SiO2(101) (α-cristobalite, 4.9 single silanols/nm²), band of the symmetric Mo-Cl stretch of Cl bonded to Mo (one mode per cell) at the reacting site before the step O-MoCl4* + N2H4 → O-MoCl3(NHNH2)* + HCl (earlier: MoCl5 binds at O-H and loses Cl as HCl), slab model with a cell area of 1.6 nm² by rev-vdW-DF2 (remark: such values missed their lab check in r2SCAN+rVV10) → harmonic frequency 391 cm^-1